compound & symmetry & case & theory & formation energy from the elements [eV per atom] & measured \\
\hline
Pd6Cu7 & P63/mmc & - & DFT-r2SCAN & -0.09 & - \\
cubic TiSrO3 & Pm-3m & spin polarization neglected & DFT-r2SCAN & -3.45 & TiSrO3 (Pm-3m): formation enthalpy -1672.4 kJ/mol (298 K) \\
Sn7Mg8BAs16 & I-4 & - & HSEsol & -0.31 & - \\
RhAl7Ag8O16 & P-3m1 & - & r2SCANh & -2.01 & - \\
AgInW2O8 & P2/c & - & DFT-r2SCAN & -1.98 & - \\
cobaltite (CoAsS) & - & - & DFT-r2SCAN & -0.48 & - \\
Zr4HfN4 & I4/m & - & r2SCAN+rVV10 & -1.81 & - \\
Sr4In6O13 & Iba2 & - & DFT-HSE06 & -2.00 & - \\
NbTl3Se4 & I-43m & - & DFT-r2SCAN & -0.71 & - \\
Hf3YN4 & R-3m & - & DFT-r2SCAN & -1.92 & - \\
Lu2MgNi9 & R3m & - & DFT-r2SCAN & -0.34 & - \\
orthorhombic BiB3O6 & - & - & DFT-r2SCAN & -2.31 & - \\